First-principles data

Compound; Symmetry; System; Functional; Result; observed
orthorhombic FeGa2; Fmmm; -; DFT (r2SCAN); ΔHf 0.0 eV per atom; -
orthorhombic LaEuO2Se; Cmcm; -; DFT (r2SCAN); computed VBM–CBM gap 0.0 eV; -
tetragonal RbAuF4; P4_2/m; -; PBE0; "computed direct band gap 5.93 eV; volumetric mass density 3.35 g/cm³; ΔE vs. competing phases 41 meV per atom"; RbAuF4 (KBrF4 type, I4/mcm): density = 5.25 g/cm³ (powder, X-ray density)
rhombohedral ThOBr; R-3m; -; r²SCAN+rVV10; net spin moment 0.0 μB/atom; -
KBi2CuS4; Cmc21; -; r²SCAN+rVV10; "volumetric mass density 5.57 g/cm³; ΔE vs. competing phases 2 meV per atom; cohesive energy (E_coh) 3.47 eV per atom"; -
Mg(BrO3)2; P21; -; DFT (r2SCAN); atomic volume 15 A^3/atom; -
orthorhombic SrLu2O4; Pnma; -; r²SCANh; ΔHf -3.6 eV per atom; -
tetragonal RbCoO2; I-42d; -; r²SCAN+U+rVV10 fit to orders; "magnon bandwidth from energy mapping 147 meV; Weiss temperature θ from a fit to spin-configuration energies -1452 K; magnon speed from a fit to the energies of magnetic configurations 46.1 km/s"; -
K5V10O4F17; Cmmm; -; r²SCAN+U; ΔHf -2.7 eV per atom; -
tetragonal Mn2Fe2Al; I4/mmm; -; DFT (r2SCAN); net spin moment 0.0 μB/atom; -
tetragonal Cs2SrSn4; I4/mcm; -; DFT (PBE); net spin moment 0.0 μB/atom; -
tetragonal NbPd2Zn; P4/mmm; -; DFT (r2SCAN); ΔHf -0.5 eV per atom; -
trigonal Mg2CdP2; P3m1; -; hybrid DFT (HSE06); computed VBM–CBM gap 1.4 eV; -
orthorhombic CaMg9O10; Pmmm; -; DD-RSH-CAM; computed VBM–CBM gap 8.1 eV; -
CrPdPt; P4mm; -; DFT (PBE); "volumetric mass density 13.41 g/cm³; ΔE vs. competing phases -2 meV per atom; cohesive energy (E_coh) 4.68 eV per atom; total DOS at the Fermi energy 0.95 per eV per atom"; -
orthorhombic NaMnF5; Immm; element: Mn; r²SCAN+U+V (U and V by linear response); Eg (r2SCAN+U+V) 3.15 eV; -